Calculated properties

Calculations on the neutral arsenic vacancy (site 4 of 4) in Al3BAs4 (space group R3m, no. 160) (32-atom simulation cell, with respect to the elemental phases) with DFT-PBE (remark: doubtful: it includes the strain energy of another functional's geometry) yield a formation enthalpy of 3.30 eV.
With PET-OMAD-S (machine-learned potential), we obtain for a neutral Cu interstitial in Cu2TlTe2 (space group I4/mmm) (25-atom cell, from the pure elements) a formation enthalpy of 0.27 eV.
With MACE-MPA-0 (machine-learned potential), we obtain for the neutral barium vacancy in Li2BaSi (space group Pmmn, no. 59) (32-atom simulation cell, with respect to the elemental phases) a formation enthalpy of 1.87 eV.
With DFT (LDA), we obtain for the neutral silicon vacancy (site 3 of 5) in SnSi5C6 (space group P3m1, no. 156) (48-atom simulation cell, with respect to the elemental phases) (remark: doubtful: it includes the strain energy of another functional's geometry) a formation enthalpy of 7.28 eV.
With PET-OMAD-S (machine-learned potential), we obtain for a neutral magnesium-on-zinc antisite defect (site 1 of 2) in MgCdZn2S4 (space group Pm, no. 6) (32-atom simulation cell, with respect to the elemental phases) a formation enthalpy of -1.17 eV.
Calculations on the neutral hafnium vacancy in HfZrCN (space group P3m1, no. 156) (36-atom simulation cell, with respect to the elemental phases) with PET-OMat-S (machine-learned potential) yield a formation enthalpy of 6.38 eV.
Calculations on a neutral oxygen interstitial defect in sphalerite-type cadmium(II) selenide (32-atom host supercell, Cd-rich regime) with r2SCAN+rVV10 (remark: doubtful: it includes the strain energy of another functional's geometry) yield a formation enthalpy of 0.03 eV.
With PET-OMat-S (machine-learned potential), we obtain for a neutral hydrogen interstitial defect in α-trigermanium tetranitride (28-atom host supercell, N-rich regime) a formation enthalpy of 0.00 eV.